Computed values

[PET-OMat-S (machine-learned potential)] Mo6PtAl [Pm-3]: compression modulus = 217 GPa
[SevenNet-l3i5 (machine-learned potential)] RuTaO4 [Cmmm]: compression modulus = 251 GPa
[PET-OMat-S+D3(BJ) (machine-learned potential)] Ge2N2O [Cmc21]: compression modulus = 62 GPa
[PET-OMAD-S (machine-learned potential)] ordered Cd0.5Hg0.5S0.5Te0.5 [Pmm2]: compression modulus = 48 GPa
[Stillinger-Weber (force field)] ordered Cd0.2Zn0.8S [R3m]: compression modulus = 79 GPa
[MACE-MPA-0 (machine-learned potential)] HfTi2Ta2N5 [R3m]: compression modulus = 278 GPa
[r²SCAN] CuAlC2O6 [R-3]: compression modulus = 110 GPa
[PET-OMat-S (machine-learned potential)] AgAu4Pd [P-6m2]: compression modulus = 127 GPa
[MACE-MPA-0 (machine-learned potential)] Ni6SnGeSi [P-6]: compression modulus = 144 GPa
[r²SCAN] fcc La [Fm-3m]: compression modulus = 23 GPa; vs lab value: bulk modulus = 24.8 GPa (fcc)
[MACE-MPA-0 (machine-learned potential)] ScNbPt2 [Amm2]: compression modulus = 154 GPa
[r²SCAN] ordered In0.75Al0.25N [R-3m]: compression modulus = 203 GPa
[GGA-PBE] CdHg2SeTe2 [P3m1]: compression modulus = 36 GPa
[EAM (force field)] Fe5Co4Pt2Ni3 [P4mm]: compression modulus = 191 GPa
[GFN1-xTB (tight binding)] SnSi4C3Ge2 [R3m]: compression modulus = 113 GPa
[PET-OMAD-S+D3(BJ) (machine-learned potential)] InGaAlSb3 [Cm]: compression modulus = 52 GPa